DFT results

Q: What does LDA give for cubic MoZn3 [Pm-3m]?
A: The density of states within about 0.4 eV of the Fermi level is 0.337 states/eV per atom.

Task: estimate the OFR2 result for neutral nitrogen on the arsenic site in orthorhombic Ti3AsN [Cmcm] (30-atom supercell).
Answer: density of states within about 0.4 eV of the Fermi level 0.530 states/eV per atom

Task: estimate the GGA-PBEsol result for neutral iron on the titanium site (site 2 of 2) in hexagonal Ti3FePd12 [P-6m2] (48-atom supercell).
Answer: density of states within about 0.4 eV of the Fermi level 0.650 states/eV per atom, spin polarisation near the Fermi level -17.15 %, net spin moment of the cell 17.76 μB and largest spin moment on one atom 3.427 μB

Task: estimate the HSEsol result for oxygen incorporated on the nitrogen sublattice in tetragonal BaPdN [P42/mmc] (1 of 8 replaced).
Answer: density of states within about 0.4 eV of the Fermi level 0.364 states/eV per atom

Task: estimate the HSE12 result for a freestanding sheet of Mo2SeTe3.
Answer: density of states within about 0.4 eV of the Fermi level 0.183 states/eV per atom

Task: estimate the r²SCAN result for gold incorporated on the copper sublattice (site 4 of 4) in hexagonal Cu11Al [P-62m] (1 of 33 replaced) (remark: doubtful).
Answer: density of states within about 0.4 eV of the Fermi level 0.264 states/eV per atom

Q: What does GGA-PBEsol give for Sc substituting for Zr in ZrZn3 [Pm-3m] (1 in 8)?
A: The density of states within about 0.4 eV of the Fermi level is 0.651 states/eV per atom.

Task: estimate the GGA-PBEsol result for neutral silver on the indium site in trigonal Y3PtAuAgIn3 [P3] (27-atom supercell) (remark: doubtful).
Answer: density of states within about 0.4 eV of the Fermi level 0.478 states/eV per atom

Q: What does GGA-PBEsol give for the neutral calcium vacancy in hexagonal Ca3Mg4 [P63/m] (28-atom supercell)?
A: The density of states within about 0.4 eV of the Fermi level is 0.792 states/eV per atom.

Q: What does GGA-PBEsol give for palladium incorporated on the platinum sublattice in tetragonal Pt2CuAl3 [P-4m2] (1 of 8 replaced)?
A: The density of states within about 0.4 eV of the Fermi level is 0.393 states/eV per atom.

Q: What does r2SCAN+SOC give for Br substituting for O (site 1 of 3) in Sr2Cu3O5 [Cmmm] (10% Br)?
A: The density of states within about 0.4 eV of the Fermi level is 0.176 states/eV per atom.

Task: estimate the rVV10 result for the neutral tellurium vacancy (site 1 of 6) in trigonal HfZrTiTe6 [P3m1] (36-atom supercell).
Answer: density of states within about 0.4 eV of the Fermi level 0.518 states/eV per atom

Task: estimate the r²SCAN result for silver incorporated on the gold sublattice (5-fold site) in orthorhombic Sr2Au3Zn4Al [C222] (1 of 9 replaced) (remark: doubtful: the cells may differ in a second way, such as a distortion that only some of them made, so their differences needn't come from the stated change).
Answer: density of states within about 0.4 eV of the Fermi level 0.420 states/eV per atom

Q: What does HSE12s give for neutral oxygen at an interstitial site in tetragonal MgLa2Pd2 [P4/mbm] (30-atom supercell)?
A: The density of states within about 0.4 eV of the Fermi level is 0.572 states/eV per atom.

Q: What does BLYP give for O substituting for N in Hf4ZnSnN2 [P-6m2] (1 in 8)?
A: The density of states within about 0.4 eV of the Fermi level is 0.369 states/eV per atom.

Q: What does GGA-PBEsol give for cubic CuAuSn [F-43m]?
A: The density of states within about 0.4 eV of the Fermi level is 0.348 states/eV per atom.